We ran PBE+D3(BJ) on PdTa2S4TeSe in Cm and found that its mixing enthalpy with respect to Cm PdTa2S4Se2 and Cm PdTa2S4Te2 is -3.834 meV/atom.